Simulation summary

compound  symmetry  case  functional  calculated E_gap [eV]
Zr3Pd4Sb2As2  No. 121  lattice parameters set to Zr3Ni4Sb2As2 values  HSE06  0.0
FeZnPb2O6  No. 146  lattice parameters set to FeZnSn2O6 values  HSE06  0.0